DFT results

At the r2SCAN+rVV10 level, orthorhombic BaLuGaO<sub>2</sub>S<sub>2</sub> (space group Pnma) shows a density of 5.36 g/cm³, an energy above competing phases of 148 meV/atom and a cohesive energy of 5.54 eV/atom.
According to r2SCAN+rVV10, orthorhombic Mo<sub>4</sub>N<sub>3</sub> (space group Imm2) has a density of 9.36 g/cm³, an energy above competing phases of -10 meV/atom, a cohesive energy of 6.00 eV/atom and a states at Fermi level of 0.41 per eV per atom.
At the r²SCAN level, cubic HfRuTe (space group F-43m) shows a density of 11.02 g/cm³, an energy above competing phases of 65 meV/atom and a cohesive energy of 5.70 eV/atom.
According to r2SCAN+rVV10, rhombohedral BiInO<sub>3</sub> (space group R-3) has a density of 7.93 g/cm³, an energy above competing phases of 79 meV/atom and a cohesive energy of 4.27 eV/atom.
At the r²SCAN level, monoclinic ThCN (space group C2/m) (spin-paired calculation) shows a density of 8.42 g/cm³ and a cohesive energy of 7.26 eV/atom.
At the r²SCAN level, tetragonal InRe<sub>3</sub>N<sub>6</sub> (space group I4<sub>1</sub>/amd) shows a density of 5.58 g/cm³, an energy above competing phases of 285 meV/atom, a cohesive energy of 5.25 eV/atom and a states at Fermi level of 0.35 per eV per atom.
At the r2SCAN+D4 level, Sb14Te3 (space group P-3m1) shows a density of 5.85 g/cm³, an energy above competing phases of 45 meV/atom and a states at Fermi level of 0.12 per eV per atom.
According to r²SCAN, trigonal Ru<sub>3</sub>BeGaSi (space group P3m1) has a density of 9.27 g/cm³, an energy above competing phases of 63 meV/atom, a cohesive energy of 5.46 eV/atom and a states at Fermi level of 0.72 per eV per atom.
At the r²SCAN level, triclinic Bi<sub>2</sub>Cd<sub>3</sub>O<sub>6</sub> (space group P-1) shows a density of 7.85 g/cm³ and a cohesive energy of 3.41 eV/atom.
According to r2SCAN+D3, trigonal Rh<sub>2</sub>Pt<sub>3</sub>Bi<sub>2</sub>Sb<sub>4</sub> (space group P-3m1) has a density of 11.84 g/cm³, an energy above competing phases of 86 meV/atom and a states at Fermi level of 0.50 per eV per atom.
At the r²SCAN level, La<sub>3</sub>Al<sub>5</sub>O<sub>12</sub> garnet shows a density of 5.19 g/cm³, an energy above competing phases of 69 meV/atom and a cohesive energy of 6.66 eV/atom.
At the r²SCAN level, monoclinic CdNiGe<sub>2</sub>O<sub>6</sub> (space group C2/c) shows a density of 5.87 g/cm³, an energy above competing phases of 13 meV/atom and a cohesive energy of 4.66 eV/atom.